Computed values

Calculations on FeRh5Ga4(1 1 0) in P4/mmm, tetragonal (thickness t = 8.4 Å) with HSEsol (remark: doubtful: it includes the strain energy of another functional's geometry) yield a surface formation energy of 1.84 J/m².
Calculations on MgPtPd4(0 1 0) in Cmmm, orthorhombic (thickness t = 5.8 Å) with MACE-MPA-0 (machine-learned potential) yield a surface formation energy of 1.57 J/m².
Calculations on the (100) surface of DyRuAsO in P4/nmm (4.0 Å film) with PBEsol+SOC yield a surface formation energy of 1.50 J/m².
Calculations on the (100) surface of Ba2InO4 in I4/mmm (10.5 Å film) with LDA yield a surface formation energy of 0.97 J/m².
With mBEEF, we obtain for NiAs-type niobium monosulfide(10-10) (thickness t = 11.3 Å) (remark: doubtful: it includes the strain energy of another functional's geometry) a surface formation energy of 0.60 J/m².
Calculations on neptunium(1 0 0) in P4/nmm, tetragonal (thickness t = 4.6 Å) with r²SCAN+SOC (remark: doubtful: it includes the strain energy of another functional's geometry) yield a surface formation energy of 1.91 J/m².
Calculations on the (110) surface of VPt4Pd2 in C2/m (7.0 Å film) with r²SCAN yield a surface formation energy of 1.90 J/m².
Calculations on MnCo4Ni4(1 0 0) in I4/mmm, tetragonal (thickness t = 7.4 Å) with PBEsol yield a surface formation energy of 2.75 J/m².
Calculations on Li4IrO5(1 1 0) in I4/m, tetragonal (thickness t = 9.4 Å) with HSE06 (remark: doubtful: it includes the strain energy of another functional's geometry) yield a surface formation energy of 0.38 J/m².
Calculations on Ti5Co3Al2(1 1 0) in P4/mmm, tetragonal (thickness t = 4.0 Å) with PBEsol yield a surface formation energy of 1.91 J/m².
With r²SCAN-L, we obtain for CrCo(0 0 1) in Pmma, orthorhombic (thickness t = 4.3 Å) (remark: doubtful: it includes the strain energy of another functional's geometry) a surface formation energy of 3.01 J/m².
With PET-OMat-S (machine-learned potential), we obtain for BaMnFeAs2(1 0 0) in I-4m2, tetragonal (thickness t = 3.9 Å) a surface formation energy of 0.84 J/m².
Calculations on Nb2CN(11-20) in P-6m2, hexagonal (thickness t = 6.0 Å) with PET-MAD-S 1.6 (machine-learned potential) yield a surface formation energy of 3.08 J/m².
With r²SCAN, we obtain for La5AgIn4(1 1 0) in P4/mmm, tetragonal (thickness t = 5.2 Å) a surface formation energy of 0.75 J/m².
Calculations on strontium stannate(1 1 0) in Cmcm, orthorhombic (thickness t = 6.1 Å) with HISS (remark: doubtful: it includes the strain energy of another functional's geometry) yield a surface formation energy of 1.15 J/m².
Calculations on Ag3Cu7(1 1 0) in P4mm, tetragonal (thickness t = 5.8 Å) with HSE06 (remark: doubtful: it includes the strain energy of another functional's geometry) yield a surface formation energy of 1.12 J/m².
With PBEsol, we obtain for TiPdNiSn(1 1 0) in F-43m, cubic (thickness t = 11.0 Å) a surface formation energy of 1.51 J/m².
Calculations on the (100) surface of TiPt7 in I4/mmm (7.8 Å film) with LDA (remark: doubtful: it includes the strain energy of another functional's geometry) yield a surface formation energy of 2.75 J/m².
Calculations on lead(II) sulfide(11-20) in P63/mmc, hexagonal (thickness t = 6.1 Å) with MACE-MPA-0 (machine-learned potential) yield a surface formation energy of 0.41 J/m².
With CHGNet 0.3.0 (machine-learned potential), we obtain for BaAg2GaSn(1 0 0) in P4/nmm, tetragonal (thickness t = 11.8 Å) a surface formation energy of 0.29 J/m².
With HSE06, we obtain for TaIrAl(10-10) in P-62m, hexagonal (thickness t = 6.4 Å) (remark: doubtful: it includes the strain energy of another functional's geometry) a surface formation energy of 2.82 J/m².
With LDA, we obtain for Ba2HgPSb(1 0 0) in P21/m, monoclinic (thickness t = 7.6 Å) (remark: doubtful: it includes the strain energy of another functional's geometry) a surface formation energy of 0.38 J/m².
Calculations on Mg2RuIn(0001) in P63/mmc, hexagonal (thickness t = 16.7 Å) with LDA (remark: doubtful: it includes the strain energy of another functional's geometry) yield a surface formation energy of 1.08 J/m².
With r²SCAN, we obtain for MgZnSi2O6(0 0 1) in C2/c, monoclinic (thickness t = 9.9 Å) a surface formation energy of 1.37 J/m².